Simulation summary

Compound & Symmetry & System & Theory & Remark & Result \\
\hline
GaP & F-43m & inclusion of four hexagonally stacked layers on (111), both faces together & r²SCAN & - & dilatation normal to the fault plane 0.068 angstrom; change in electron potential energy across the fault in the direction of the cation face -0.016 eV \\
ZnO & P63mc & I1 stacking fault on (0001), with 10×10²⁰ free electrons per cm³ & r²SCAN & - & dilatation normal to the fault plane 0.01 angstrom \\
GaSb & F-43m & antiphase boundary on (110), under 3% tensile strain along the plane's normal, counting the work against that constant stress & r²SCAN & - & dilatation normal to the fault plane 0.015 angstrom \\
Sc & P6$_{3}$/mmc & embedded four-layer slab with cubic stacking on (0001), both boundaries taken together & r²SCAN & rough & dilatation normal to the fault plane 0.23 angstrom \\
C & Fd$\bar{3}$m & (111) intrinsic stacking fault, stretched by 3% perpendicular to the plane, with the work term for that constant stress included & r²SCAN & - & dilatation normal to the fault plane 0.05 angstrom \\
intrinsic stacking fault lying in the (111) plane of random substitutional fcc Ag$_{0.917}$Al$_{0.083}$ & - & without solute segregation & r²SCAN & rough & dilatation normal to the fault 0.02 angstrom \\
γ-surface point at 50% of the 1/3[1$\bar{1}$00] slip vector on (0001) in a disordered hcp Ru$_{0.833}$W$_{0.167}$ alloy & - & without solute segregation & r²SCAN & rough & dilatation normal to the fault 0.10 angstrom \\
InN & P6$_{3}$mc & intrinsic I$_{2}$ fault on the (0001) plane, n = 10×10²⁰ cm⁻³ & r²SCAN & - & dilatation normal to the fault plane 0.032 angstrom \\
AlN & F$\bar{4}$3m & (111) intrinsic stacking fault & r²SCAN & - & dilatation normal to the fault plane -0.044 angstrom; change in electron potential energy across the fault in the direction of the cation face 0.499 eV \\
HfC & Fm$\bar{3}$m & cation-plane coherent twin interface on (111) & r²SCAN & rough & dilatation normal to the fault plane 0.01 angstrom \\
intrinsic stacking fault lying in the (111) plane of random substitutional fcc Cu$_{0.75}$Zn$_{0.25}$ & - & without solute segregation & r²SCAN & rough & dilatation normal to the fault 0.01 angstrom \\
Zr & P6$_{3}$/mmc & (0001) I1 intrinsic stacking fault, 2% in-plane biaxial tension (strain) & r²SCAN & rough & dilatation normal to the fault plane 0.04 angstrom \\
Hf & P63/mmc & I1 stacking fault on (0001), under 3% tensile strain along the plane's normal, counting the work against that constant stress & r²SCAN & rough & dilatation normal to the fault plane 0.06 angstrom \\
intrinsic stacking fault lying in the (111) plane of random substitutional fcc Ir$_{0.75}$Rh$_{0.25}$ & - & without solute segregation & r²SCAN & rough & dilatation normal to the fault 0.00 angstrom \\
BN & P6$_{3}$mc & IDB* configuration of the (10$\bar{1}$0) inversion domain boundary & r²SCAN & - & dilatation normal to the fault plane 0.026 angstrom \\
AlP & F-43m & antiphase boundary on (110), after sliding sideways from the ideal structure & r²SCAN & - & dilatation normal to the fault plane 0.072 angstrom \\
RhAl & Pm$\bar{3}$m & (110) APB, fault vector 1/2[1$\bar{1}$1], laterally relaxed away from the ideal geometry, at 2% biaxial tension in the fault plane & r²SCAN & rough & dilatation normal to the fault plane 0.21 angstrom \\
intrinsic stacking fault (ISF) on the (111) plane of random zincblende Ga$_{0.25}$Al$_{0.75}$P & - & without solute segregation & r²SCAN & - & dilatation normal to the fault 0.023 angstrom \\
I2 intrinsic stacking fault on (0001) in a random hcp Ti$_{0.5}$Zr$_{0.5}$ alloy & - & without solute segregation & r²SCAN & this method probably overstates the magnetism; rough & dilatation normal to the fault 0.05 angstrom \\
W & Im$\bar{3}$m & coherent twin boundary with (112) as the twin plane, 3% compressive strain normal to the plane, including the work done against the constant normal stress & r²SCAN & rough & dilatation normal to the fault plane 0.08 angstrom \\
InP & F$\bar{4}$3m & (110) APB, after a lateral shift from the ideal structure & r²SCAN & - & dilatation normal to the fault plane 0.01 angstrom \\
SiC & F$\bar{4}$3m & (111) intrinsic stacking fault, stretched by 3% perpendicular to the plane, with the work term for that constant stress included & r²SCAN & - & dilatation normal to the fault plane 0.017 angstrom; change in electron potential energy across the fault in the direction of the cation face 0.186 eV \\
InSb & F-43m & antiphase boundary on (110), after sliding sideways from the ideal structure, under 2% tensile biaxial strain in the plane & r²SCAN & - & dilatation normal to the fault plane 0.035 angstrom \\
intrinsic stacking fault lying in the (111) plane of random substitutional fcc Cu$_{0.917}$Mg$_{0.083}$ & - & without solute segregation & r²SCAN & rough & dilatation normal to the fault 0.00 angstrom \\